DFT results

1. Ge4S2SeTe (010) surface in P21/m, #11, film 3.9 angstroms in thickness: WC conduction band minimum below the vacuum level 4.01 eV
2. intermetallic Rh2CoAl (110) surface in Fm-3m, #225, film 8.3 angstroms in thickness: DFT (r2SCAN) (remark: doubtful) DOS spin polarization near E_F -63.49 %